| Compound | Symmetry | System | Theory | Remark | Result |
|---|---|---|---|---|---|
| amorphous indium gallium zinc oxide with an atomic ratio of In:Ga:Zn = 1:1:4 | - | O atom (bonded to 1 In and 3 Zn at 1.95 to 2.21 Å), defect-free, quenched sample 6 | r²SCAN | such values missed their lab check; a learned potential made the glass | nuclear quadrupole coupling constant C_Q of ¹⁷O -1.90 MHz; asymmetry parameter η of the electric field gradient tensor 0.46 |
| ruthenium monosilicide | Pm-3m | Nb_i diffusion | RPBE on r2SCAN geometries | not checked against measurements; a lower path may be missing | migration barrier within the (100) plane 2.19 eV; migration energy for three-dimensional diffusion 2.21 eV; dissolution energy of Nb at the rate-limiting saddle point (reference: bulk niobium) 8.58 eV; activation energy for migration as a true interstitial, with no stop on a host atom's site 1.17 eV |
| CoSi2 | Fm-3m | cleavage through a sheet of P on Si sites in the (111) plane, fluorite-type structure, 2.05 P per nm² or 1 per 4 primitive cells of the plane, neutral cell, cut between atomic planes 1.53 Å apart, with Si outermost on both sides | r²SCAN | - | decohesion stress at 0.25 Å opening without atomic relaxation 26.7 GPa; decohesion stress at 0.4 Å opening without atomic relaxation 29.4 GPa; decohesion stress at 0.45 Å opening without atomic relaxation 29.2 GPa; decohesion stress at 0.65 Å opening without atomic relaxation 26.0 GPa; decohesion stress at 0.9 Å opening without atomic relaxation 20.0 GPa; decohesion stress at 1.4 Å opening without atomic relaxation 6.95 GPa |
| an antiparallel bilayer of H-WTe2 on HfS2 in AbC BaB stacking | - | sites lettered from the bottom, anions in capitals, strained to a common lattice | optB86b-vdW | not checked against measurements; rough, as the gap is nearly or fully closed | electrostatic potential jump from the vacuum below to the vacuum above 440.7 mV; interlayer shear mode of rigid layers 9.4 cm-1; interlayer breathing mode frequency in the rigid-layer approximation 26.3 cm-1 |
| monoclinic hafnium oxide | - | niobium incorporated on the hafnium sublattice neighboring an interstitial hydrogen atom, net spin 1 μB at charge +1 and 0 μB at charge 0, in a metastable form at charge +1 | HSE06 | a lower electronic state was found; one vibration describes it poorly; such values missed their lab check | Huang–Rhys factor S for relaxation in charge state +1 from the geometry of charge state 0 32; effective phonon energy ħΩ in charge state +1, along the +1/0 configuration coordinate 89 meV; Huang–Rhys factor S for relaxation in charge state 0 from the geometry of charge state +1 30; effective phonon energy ħΩ in charge state 0, along the +1/0 configuration coordinate 78 meV |
| NH2- and H-covered (10-10) face of AlN (one NH2 on each topmost aluminum, one H on each topmost nitrogen) | - | etch step *Al + *NH2 + HI(g) → *Al-I + NH3(g) (HI turning NH2 into NH3), 0.93 nm² cell | r2SCAN+rVV10 | - | Al-I distance in the product between the atoms that were meant to bond 4.05 Å |
| baddeleyite (zirconia) | - | iron incorporated on the zirconium sublattice, net spin 4 μB at charge 0 and 5 μB at charge -1 | HISS | the spin is unsure; this method missed its lab check | acceptor level (0/−) above E_v 0.93 eV; acceptor level (0/−) below E_c 5.21 eV |
| indium gallium oxide (amorphous, 1 In per 2 Ga) | - | Ga atom (bonded to 5 O; to 4 O without the defect; 2.69 Å from the defect) at an O vacancy holding one H (charge +1; as H on metal; the missing O was bonded to 3 Ga; nearest metals Ga at 1.9 Å, Ga at 2.3 Å, Ga at 2.7 Å, Ga at 2.9 Å and Ga at 2.9 Å) | LAK on r2SCAN geometries | such values missed their lab check; a learned potential made the glass | ⁷¹Ga C_Q 20.5 MHz |